Task: estimate the r²SCAN result for Ag2HgPbS2Te2 [C2] (-2% uniaxial strain along [010]).
Answer: longest distance from Pb to its first shell of neighbours 2.894 Å and mean transverse strain 0.852 %